Task: estimate the r2SCAN result for Ag$_2$Cu$_3$Sr (#191).
Answer: formation energy -0.04 eV per atom

Task: estimate the HSE12 result for Cu$_3$Mg$_2$Sc (#123).
Answer: density of states within about 0.2 eV of the Fermi level 0.297 states/eV per atom